Simulation summary

| Compound | Symmetry | Case | lab value | Method | Remark | Result |
|---|---|---|---|---|---|---|
| BN | - | Ni migration by the interstitial mechanism, zinc-blende, charge 0 | - | RPA+ on HSE06's orbitals | this method missed its lab check | 3D migration barrier 1.27 eV |
| Ge₀.₃₇₈Pb₀.₆₂₂Se | Fm-3m, #225 | random substitutional alloy | - | HSE06 | The cell didn't keep the structure that is given, since the atoms of one kind of site moved 0.12 Å together, so its values are those of a distorted form | calculated E_g^SOC 0.82 eV |
| ZnTeF6 | R-3 | (11-20) surface, ending in 2 F over F, from the bulk band edges | - | r2SCAN | - | E_vac − E_CBM 3.48 eV |
| GaSe | P-6m2 | interstitial H, in the growth that favours it most | - | r²SCAN+rVV10 with HSE06 band edges | - | E_form (E_F at midgap) 1.76 eV |
| Zn2SnSiAs4 | I-4 | (001) surface, ending in half a plane of ZnSn over 2 As, from the bulk band edges | - | r2SCAN | - | ionisation energy 4.52 eV |
| rutile SnO2 | P42/mnm | Na on Sn's site | - | r²SCAN with HSE06 band edges | further charges may be stable | acceptor level (0/-) above E_v 0.99 eV; acceptor level (0/-) below E_c 1.85 eV; triple acceptor level (2-/3-) above E_v 2.10 eV; triple acceptor level (2-/3-) below E_c 0.74 eV |
| NbCuO₃F | P-1, #2 | - | - | r2SCAN | - | net magnetization 0.00 μ_B/atom |
| Tb₂S₃ | Pnma, #62 | Tb monovacancy (VTb), Wyckoff position 4c at (0.19, 0.25, 0.5), growth conditions giving the defect its lowest formation energy | - | r²SCAN with HSE06 band edges | further charges may be stable | E_form (E_F at midgap) 2.04 eV |
| CuSbS3 | R-3 | - | - | r²SCAN+rVV10 | - | out-of-plane distance between a layer's outermost nuclei 3.02 Å; relaxation strain of the exfoliated layer 0.0 %; interlayer d-spacing of the bulk 6.05 Å; shortest interatomic distance between layers 3.66 Å |
| α-SrSiO₃ | - | - | formation enthalpy -390.6 kcal/mol | r2SCAN | - | heat of formation -3.27 eV per atom |
| HfNiCl₆ | P-31c, #163 | - | - | r²SCAN+U+rVV10 | - | depth of the monolayer conduction band minimum below the vacuum level 4.57 eV; single-layer total magnetization 2 μB per formula unit; out-of-plane distance between a layer's outermost nuclei 2.79 Å; relaxation strain of the exfoliated layer 0.2 %; interlayer d-spacing of the bulk 5.85 Å; shortest interatomic distance between layers 3.65 Å |
| Pb2PdBr6 | P21/c | (100) surface, ending in Br over Pb, from the bulk band edges | - | r²SCAN+rVV10 | - | E_vac − E_CBM 5.30 eV |
| alpha-Al₂O₃ | R-3c, #167 | Ru replacing Al (RuAl) | - | HSE06 | further charges may be stable | double donor level (2+/+) above E_v 1.35 eV; double donor level (2+/+) below E_c 6.75 eV; donor level (+/0) above E_v 2.66 eV; donor level (+/0) below E_c 5.43 eV; acceptor level (0/-) above E_v 4.38 eV; acceptor level (0/-) below E_c 3.72 eV |
| NbPdSi | Pnma | neutral Si vacancy, Si-rich | - | r2SCAN | - | formation energy E_f 2.92 eV |
| Zn₆IrCo | Pmm2, #25 | (001) surface, top layer 2 Zn, then CoZn and, on the other side, top layer 2 Zn, then Ir | - | r2SCAN | - | mean surface energy γ 1.09 J/m^2; average isotropic surface stress (positive = tensile) 1.7 N/m |
| wurtz-stannite ZnCu₂SiS₄ | - | Cu vacancy migration, ion charge: 1, path: the easiest | - | HSE06 on a learned potential's paths | - | barrier height for migration 0.88 eV |